Compound; Space group; System; Method; Remark; Result
Hf4In2BO; P-3m1; -; r²SCAN; -; density of states at the Fermi level 0.464 states/eV per atom
In4Sb3I3; P2/m; -; WC; -; density of states at the Fermi level 0.360 states/eV per atom
TaNbCN; Cm; -; LDA; -; "density of states at the Fermi level 0.512 states/eV per atom; mean Fermi velocity 3.634 10⁵ m/s"
TiTa3C4; Pmmm; on the lattice of ZrTa3C4; LDA; doubtful: the k-mesh, or the interpolation on it, may be too coarse; density of states at the Fermi level 0.387 states/eV per atom
Sc2Zn2CP2; P-6m2; -; r²SCAN; -; density of states at the Fermi level 0.141 states/eV per atom
K2HgBiF6; Fm-3m; on the lattice of Rb2HgBiF6; PBEsol; -; density of states at the Fermi level 0.325 states/eV per atom
Ni2GeSi; Pmc21; -; PBEsol; -; density of states at the Fermi level 0.282 states/eV per atom
ScCd4; I4/m; -3% uniaxial strain along [001]; PBE; -; density of states at the Fermi level 0.569 states/eV per atom
BaMnPbSb; Imm2; -; PBEsol; -; "density of states at the Fermi level 0.696 states/eV per atom; largest spin moment on one atom 3.733 μB"
HfTi2NiSi4; Pm; at 5 GPa; PBEsol; -; density of states at the Fermi level 0.591 states/eV per atom
NbMoSe3S; P3m1; +3% biaxial strain in the (0001) plane, other dimensions held; GFN1-xTB (tight binding); -; "density of states at the Fermi level 1.242 states/eV per atom; energy relative to the unstrained cell 14.59 meV/atom; mean in-plane stress, positive in tension 3.952 GPa"
B11 TiCu; -; -; WC; -; "density of states at the Fermi level 0.620 states/eV per atom; mean Fermi velocity 3.912 10⁵ m/s"